trigonal Bi2Fe2O5 (P-3) was studied in r²SCAN+U+rVV10, where its formation energy equals -1.38 eV/atom. A (1 1 0) slab of tetragonal Fe9BeAl17 (I4mm) was studied in r2SCAN, where its surface energy γ equals 1.51 J m⁻². Within r2SCAN, orthorhombic LaInGa2O6 (Pbca) is found to have a V/N of 13.3 Å3/atom. Within LDA, by the generalised Bloch theorem, rhombohedral Cu7GaCr6O14 (R-3) is found to have a spin-spiral modulation wavelength with generalized Bloch boundary conditions of 11 Å. Within r²SCAN+rVV10, tetragonal Fe3Ge (I4/mmm) is found to have a magnetic moment of 1.89 μB per atom. In experiments on Fe3Ge (ε (hexagonal), P63/mmc), the saturation moment per atom is 1.65 μB. Within r2SCAN, rhombohedral CsRb2Ag3Bi2 (R-3m) is found to have a magnetic moment of 0.00 μB per atom. Zr2ReB3 (Cmcm) was studied in r2SCAN, where its rigidity modulus equals 179.4 GPa and its Young's modulus equals 433 GPa. Within r²SCAN+rVV10, triclinic RhSiSb (P1) is found to have a formation energy of -0.46 eV/atom. monoclinic BiRuO4 (P21) was studied in a test of r²SCAN's magnetic order (no splitting calculated) (remark: not an altermagnet), where its HSE06 mean altermagnetic band splitting equals 0.000 eV. Within r²SCAN+rVV10, hexagonal ThFe3Co2 (P6/mmm) is found to have a maximum local magnetic moment of 2.78 Bohr magnetons, a μ0M of 1.32 T, a spin polarization ratio at the Fermi energy (absolute value) of 60 % and a magnetic energy difference ΔE = E_other − EFM (lowest-energy other order) of 113 meV per magnetic atom. Within r2SCAN, orthorhombic Ba2Sc2Te5 (Pnma) is found to have a crystal density of 5.34 g/cm^3, an energy above the convex hull of competing phases of 51 meV atom⁻¹ and a cohesive energy (E_coh) of 4.32 eV/atom. Al2VO4 (Pmmn) was studied in HSE06, where its formation energy equals -2.94 eV/atom. Within r2SCAN, Ba4CuN3 (P2/m) is found to have a V/N of 27.1 Å3/atom. monoclinic Ni2ZrRuCl12 (P2/c) was studied in r²SCAN+U+rVV10, where its formation energy equals -1.25 eV/atom. Within HSE06, monoclinic YOsO4 (P21) is found to have a calculated minimum direct energy gap of 2.05 eV, a crystal density of 7.83 g/cm^3 and an energy above the convex hull of competing phases of 9 meV atom⁻¹. Within r2SCAN, rhombohedral MnBe3AlB (R3m) is found to have a K0 of 156 GPa. orthorhombic CaCuO2 (Cmmm) was studied in r²SCAN+U, where its rigidity modulus equals 40 GPa and its Young's modulus equals 109 GPa. Within r2SCAN, orthorhombic GaSi2 (Imm2) is found to have a crystal density of 3.46 g/cm^3, an energy above the convex hull of competing phases of 188 meV atom⁻¹, a cohesive energy (E_coh) of 3.87 eV/atom and an electronic density of states at the Fermi level N(EF) of 0.12 per eV per atom. A (1 0 0) slab of half-Heusler ScNiSb (no spin) was studied in r2SCAN (remark: may be polar), where its surface energy γ equals 1.58 J m⁻². Within AFQMC on cohesion (against r²SCAN), cubic Ca2Si (dicalcium silicide) (Fm-3m) is found to have a change in cohesive energy on going from DFT to auxiliary-field QMC of -0.19 eV/atom. Within r²SCAN+rVV10, triclinic WOI2 (P-1) is found to have a formation energy of -0.88 eV/atom. Within r²SCAN+rVV10, a (2 1 0) slab of orthorhombic MgAgBi (Pnma) is found to have a WF of 4.27 eV. tetragonal Zn3MnFe8S16 (P-421c) was studied in r2SCAN, where its crystal density equals 3.45 g/cm^3, its energy above the convex hull of competing phases equals 54 meV atom⁻¹ and its cohesive energy (E_coh) equals 3.92 eV/atom. Within r²SCAN+rVV10, monoclinic MnBe2Sb (P21) is found to have a maximum local magnetic moment of 4.02 Bohr magnetons, a μ0M of 0.00 T and a spin polarization ratio at the Fermi energy (absolute value) of 0.00 %.